Simulation summary

GeSi3Te4Ti2Zr2 (Cc) by HSEsol (remark: doubtful: it includes the strain energy of another functional's geometry) => energy relative to the Fmm2 order 5.696 meV/atom
Ag2ZnSiS2Te2 (C2) by SG4 (remark: doubtful: it includes the strain energy of another functional's geometry) => energy relative to the Fmm2 order -5.199 meV/atom
Ir4CuNi3 (P-1) by TM (remark: doubtful: it includes the strain energy of another functional's geometry) => energy relative to the Fmm2 order -1.548 meV/atom
CdCu2S2Se2Sn (Pc) by DFT-r2SCAN => energy relative to the Fmm2 order -1.690 meV/atom
Cu2S2Se2TiZn (C2) by DFT-PBEsol => energy relative to the Fmm2 order -0.021 meV/atom
Ag2CdS2Se2Sn (P1) by DFT-r2SCAN => energy relative to the Fmm2 order 83.35 meV/atom
Ga2In2STe3 (Cmmm) by HSE12s (remark: doubtful: it includes the strain energy of another functional's geometry) => energy relative to the Fmm2 order 1.655 meV/atom
Ag2GeSiTe4 (Ama2) by DFT-PBEsol => energy relative to the Fmm2 order 33.37 meV/atom
Ag3ZrSe4 (silver zirconium selenide) (Pmm2) by PET-OMat-S (machine-learned potential) => energy relative to the Fmm2 order 28.01 meV/atom
Ag2SiSnTe4 (Ama2) by DFT-r2SCAN (remark: doubtful: it includes the strain energy of another functional's geometry) => energy relative to the Fmm2 order 81.85 meV/atom
In3AlP2Sb2 (Cm) by DFT-PBEsol => energy relative to the Fmm2 order -23.00 meV/atom
Hg3PbS2Se2 (Pmm2), ordered, space group Amm2 by DFT (LDA) (remark: doubtful: it includes the strain energy of another functional's geometry) => energy relative to the Fmm2 order 16.11 meV/atom